Computed values

cubic Cu in #225, Br trapped at a vacancy, vacancies in equilibrium, under 1 bar each of HBr and H2, if no compound forms / PBEsol on rescaled r2SCAN geometries (remark: not checked against measurements) / log10 of the solubility in Br atoms per host atom (100 °C) -38.6 / log10 of the solubility in Br atoms per host atom (400 °C) -23.4 / log10 of the solubility in Br atoms per host atom (800 °C) -16.3